First-principles data

* scheelite zirconium orthogermanate, temperature: 300: Boltzmann equation in r2SCAN r²SCAN-calculated mean κ$_{ph}$ at 300 K 13.12 W m⁻¹ K⁻¹, lattice contribution to the thermal conductivity along the least conducting axis at 300 K, calculated by solving the BTE with the r²SCAN functional 9.42 W m⁻¹ K⁻¹, κ$_{L}$,max/κ$_{L}$,min at 300 K (r2SCAN, BTE) 1.59, mean ratio of phonon line width to phonon frequency at 300 K (DFT-BTE, r2SCAN) 1.11 %, wave-like tunneling fraction of the lattice thermal conductivity at 300 K from the Boltzmann transport equation with r2SCAN 2.98 %
* Cs3SCl in Pnma: DD-r2SCANH with spin-orbit coupling calculated E$_{g}$ 3.72 eV
* MgAl$_{2}$GeN$_{4}$ in I$\bar{4}$2m: r²SCAN optical dielectric constant calculated with r2SCAN 4.48
* Hf3Al4C6 in R-3m: r²SCAN ΔE$_{f}$ -0.62 eV atom⁻¹